Simulation summary

DFT (r2SCAN) run on PdTeSe2 [P2/c] finished: E_form = -0.15 eV atom⁻¹
DFT (r2SCAN) run on Ba3Pt2 [P-3m1] finished: E_form = -0.75 eV atom⁻¹
DFT (r2SCAN) run on Y4CS [P2/m] finished: E_form = -0.97 eV atom⁻¹
DFT (r2SCAN) run on SrCa3Ag4 [P4/mmm] finished: E_form = -0.26 eV atom⁻¹
r²SCAN+U run on Zn2CoTa2O8 [C2/c] finished: E_form = -2.46 eV atom⁻¹
DFT (r2SCAN) run on YCu6In6 [Immm] finished: E_form = -0.19 eV atom⁻¹
DFT (r2SCAN) run on Ba2ZnGa3Ge4 [P-4m2] finished: E_form = -0.42 eV atom⁻¹
DFT (r2SCAN) run on PtAu2Sn6 [P-31m] finished: E_form = -0.15 eV atom⁻¹
r²SCAN+U run on CuMn2(PO4)3 [P-1] finished: E_form = -2.09 eV atom⁻¹
DFT (r2SCAN) run on Am5As2O10Cl [C2/m] finished: E_form = -2.72 eV atom⁻¹
r²SCAN+U run on Cu3ZnMn4O12 [Im-3] finished: E_form = -1.45 eV atom⁻¹
DFT (r2SCAN) run on NiPd12Pt3 [P4/mmm] finished: E_form = -0.01 eV atom⁻¹